Within r2SCAN, Ir5Al6 (Immm) is found to have an interband part of Im ε(ω) at a photon energy of 3 eV of 9.4 and an interband part of Im ε(ω) at a photon energy of 5 eV of 7.2. Within r2SCAN shifted to the HSE06 gap, La3ONS2 (C2/m) is found to have a threshold energy for direct absorption of 1 per micrometer of 3.22 eV, a calculated absorption onset relative to the band gap of 0.30 eV, a threshold energy for direct absorption of 10 per micrometer of 3.76 eV, a direct contribution to the absorption coefficient at 589 nm of 0.00 per μm and an ideal PCE at 0.5 μm absorber thickness (direct transitions only) of 2.7 %. La3Au4Zn4 intermetallic (Immm) was studied in r2SCAN, where its absorption cross section per unit volume of a small sphere in water from 400 to 700 nm equals 21 μm²/μm³ and its absorption cross section per unit volume of a small sphere in water from 700 to 1350 nm equals 5.0 μm²/μm³. Within r2SCAN+rVV10, Rb2GeP2 (Ibam) is found to have an average Bader volume per Rb atom of 30.0 Å^3, an average Bader volume per Ge atom of 15.9 Å^3 and an average Bader volume per P atom of 38.0 Å^3. Within r2SCAN, V5WRu4 (P4/mmm) is found to have an interband part of Im ε(ω) at a photon energy of 3 eV of 31 and an interband part of Im ε(ω) at a photon energy of 5 eV of 13. Sr2MnO3Cl (P4/nmm) was studied in r2SCAN+U, where its plasma frequency ω_p equals 1.05 eV, its rms electron group velocity at E_F equals 2.19 ×10⁵ m/s, its interconnect figure of merit ρλ equals 122 ×10⁻¹⁶ Ω m², its minimum plasma frequency equals 0.13 eV, its ω_p,max equals 1.29 eV and its ρ × λ (best axis) equals 82.9 ×10⁻¹⁶ Ω m². Zr6PtBi2 intermetallic (P-62m) was studied in r2SCAN, where its shortest Zr–Pt distance equals 2.71 Å and its shortest Zr–Bi distance equals 3.06 Å. UO2(NO3)2·6H2O (Cmc21) was studied in r2SCAN+rVV10, where its hole effective mass along c equals 23 mₑ and its hole effective mass along the b axis equals 50 mₑ. Within r2SCAN, PbFCl-type SrBrF is found to have an energy separation between the two highest valence bands of 0.00 eV. Within r2SCAN+rVV10, CoCrSe4 (P2/m) is found to have a C44 of 27.9 GPa, a C55 of 16.5 GPa, a C66 of 15.3 GPa, a C15 of -0.2 GPa, a C25 of 7.0 GPa and a C35 of -10.0 GPa. Within r2SCAN, Nb3Se4 (C2/m) is found to have a G of 56.0 GPa, an E-modulus of 139 GPa, a transverse contraction ratio of 0.24, a mass per unit volume of 6.89 g/cm³, a bulk modulus of elasticity of 90.3 GPa and a universal anisotropic index of 0.26. Hf2Co2Pt2ZnAl (P-4m2) was studied in r2SCAN, where its log-log slope of magnetic moment versus volume equals 0.70 and its bulk modulus of elasticity equals 178 GPa. Sc2AlGeC (P4/mmm) was studied in r2SCAN, where its C11 equals 227 GPa, its C12 equals 55.2 GPa, its C13 equals 59.8 GPa, its C33 equals 252 GPa, its C44 equals 76.7 GPa and its C66 equals 37.8 GPa. Within r2SCAN, CdGeN2 (I-42d) is found to have an average electron effective mass of 0.15 mₑ. Within r2SCAN, the lithium actinium magnesium selenide LiAcMgSe3 (P21/m) is found to have an energy above hull (E_hull) of 47 meV atom⁻¹, a crystal binding energy relative to isolated atoms of 4.19 eV atom⁻¹, a mass per unit volume of 5.59 g/cm³ and a formation energy with SOC of -1.789 eV atom⁻¹. La2CuAl7 intermetallic (P-4m2) was studied in r2SCAN, where its La-5d N(E_F) per eV per La atom equals 0.39, its La-4f N(E_F) per eV per La atom equals 0.11, its Cu-3d N(E_F) per eV per Cu atom equals 0.063 and its Al-3p N(E_F) per eV per Al atom equals 0.17.